First-principles data

* Ag<sub>16</sub>Al<sub>8</sub>ReB<sub>7</sub>Se<sub>32</sub> [P-4]: HSEsol bandgap calculated with spin–orbit coupling (SOC) 1.47 eV, D<sub>calc</sub> 5.70 g/cm³, decomposition energy ΔE<sub>d</sub> (compound minus competing phases) 74 meV/atom
* BC18OF15 [P-1]: HSE06 calculated smallest valence-to-conduction band separation at the same k-point 4.21 eV
* BiRhO<sub>3</sub> [Cmcm], elements: metals: HSE06 lowest formation energy of an A<sub>B</sub> + B<sub>A</sub> antisite defect pair 2.95 eV
* Hf<sub>3</sub>Os<sub>2</sub>Ag<sub>2</sub> [I4/mmm]: PBEsol cell volume per atom 17.2 A^3/atom